Simulation summary

At the DFT (r2SCAN) level, copper silver selenide (Cmcm) (sheared by +3.6% between the [001] and [100] axes) shows a lowest zone-center optical phonon frequency (negative if imaginary) of 18.49 1/cm. At the RPBE level, HgZnSSe (P3m1) shows a lowest zone-center optical phonon frequency (negative if imaginary) of 35.99 1/cm. At the PBE+D3(BJ) level, 1T-hafnium disulphide (P3̄m1) ((0001)-plane biaxial strain: -1.5%) shows a lowest zone-center optical phonon frequency (negative if imaginary) of 153.5 1/cm, a mean clamped-ion dielectric constant of 9.586 and an orientationally averaged refractive index in the long-wavelength limit of 3.096. In experiments on unstrained HfS2 (CdI2 type, P-3m1), the electronic permittivity is 6.2 (in the basal plane, 298 K, infrared reflectance). In experiments on unstrained HfS2 (P-3m1), the refractive index is 2.49. According to DFT (PBEsol), Al2 As3 Ga2 Sb1 (Amm2) has a lowest zone-center optical phonon frequency (negative if imaginary) of 49.42 1/cm.